At the r2SCAN on r2SCAN+rVV10 geometries level, the adsorbed product of the step O-Sn(NMe2)3* + NH3 → O-Sn(NH2)(NMe2)2* + HNMe2 (earlier: Sn(NMe2)4 binds at O-H and loses NMe2 as HNMe2) on α-cristobalite SiO2(101) slab with single (Q3) silanols at a coverage of 4.9 nm⁻² (surface coverage 0.61 nm⁻²) (remark: the product may have lower forms) shows a shift of the vacuum level by the adsorbate (relative to the adsorbate-free surface) of -0.82 eV.